Computed values

Within optB88-vdW//rev-vdW-DF2, an adlayer of atomic O on N/Ti-terminated TiN(100) (1.07 nm² cell) (remark: not checked against measurements) is found to have a mean formation energy per adsorbate (0.9 per nm², against O2(g)) of -3.21 eV, a mean formation energy per adsorbate (3.7 per nm², against O2(g)) of -2.95 eV and a mean formation energy per adsorbate (5.6 per nm², against O2(g)) of -2.73 eV. an adsorbed SiF layer on the Si-terminated (210) surface of TiSi (lattice constants b < c < a) (A = 0.97 nm²) was studied in optB88-vdW//rev-vdW-DF2 (remark: not checked against measurements), where its mean formation energy per adsorbate (1.0 per nm², against HF(g), SiH4(g) and H2(g)) equals -1.12 eV, its mean formation energy per adsorbate (6.2 per nm², against HF(g), SiH4(g) and H2(g)) equals -1.47 eV, its mean formation energy per adsorbate (8.2 per nm², against HF(g), SiH4(g) and H2(g)) equals -1.44 eV, its mean formation energy per adsorbate (10.3 per nm², against HF(g), SiH4(g) and H2(g)) equals -1.41 eV, its mean formation energy per adsorbate (12.3 per nm², against HF(g), SiH4(g) and H2(g)) equals -1.28 eV and its mean formation energy per adsorbate (13.3 per nm², against HF(g), SiH4(g) and H2(g)) equals -1.18 eV. Within RPBE//rev-vdW-DF2, an adlayer of C2H5 on the Al-terminated (110) surface of Al3Ta (A = 1.4 nm²) (remark: not checked against measurements; may be far too high, as forms that rebuild the surface were set aside) is found to have a mean formation energy per adsorbate (8.6 per nm², against CH4(g) and H2(g)) of 2.60 eV. Within optB88-vdW//rev-vdW-DF2, an adlayer of atomic H on Si-terminated tetragonal WSi2(112) (1.24 nm² cell) (remark: not checked against measurements; the surface itself rearranges) is found to have a mean formation energy per adsorbate (19.3 per nm², against H2(g)) of -0.12 eV. Within optB88-vdW//rev-vdW-DF2, O/W(110) adlayer system with atomic O (A = 1.14 nm²) (remark: the surface itself rearranges; lies above a mixture of thinner and denser layers in rev-vdW-DF2) is found to have a mean formation energy per adsorbate (17.6 per nm², against O2(g)) of -3.51 eV. Within rev-vdW-DF2, CN adsorbed on Mo(111) (A = 1.2 nm²) (remark: the surface itself rearranges; a forced packing, past saturation) is found to have a mean formation energy per adsorbate (15.8 per nm², against CH4(g), NH3(g) and H2(g)) of 2.02 eV and a mean formation energy per adsorbate (17.5 per nm², against CH4(g), NH3(g) and H2(g)) of 2.29 eV. an adlayer of ScCp on Sc/Si-terminated ScSi(010) (axes c < a < b) (A = 1.6 nm²) was studied in optB88-vdW//rev-vdW-DF2 (remark: not checked against measurements; lies above a mixture of thinner and denser layers in rev-vdW-DF2), where its mean formation energy per adsorbate (1.3 per nm², against Sc(s), CH4(g) and H2(g)) equals 3.97 eV and its mean formation energy per adsorbate (1.9 per nm², against Sc(s), CH4(g) and H2(g)) equals 3.85 eV. Within RPBE//rev-vdW-DF2, C overlayer of adatoms on Si-terminated NbSi2(10-12) (A = 1.53 nm²) (remark: not checked against measurements; the surface itself rearranges; at best metastable in rev-vdW-DF2) is found to have a mean formation energy per adsorbate (5.9 per nm², against CH4(g) and H2(g)) of 2.46 eV and a mean formation energy per adsorbate (8.5 per nm², against CH4(g) and H2(g)) of 2.53 eV.